First-principles data

| Compound | Space group | Case | Functional | Result |
|---|---|---|---|---|
| tetragonal Fe2GeO5 | No. 141 | - | r2SCAN+U | ρ 4.55 g/cc |
| Ir2As | Fm-3m | no spin | r2SCAN | ρ 16.24 g/cc; atomisation energy per atom 5.75 eV atom⁻¹; DOS(E_F) 0.27 per eV per atom |
| GdRu2AlC | Cmcm | - | r2SCAN | ρ 8.37 g/cc; atomisation energy per atom 6.02 eV atom⁻¹; DOS(E_F) 0.80 per eV per atom |
| cubic LiAg2FeF6 | No. 225 | - | r2SCAN+U | ρ 5.52 g/cc |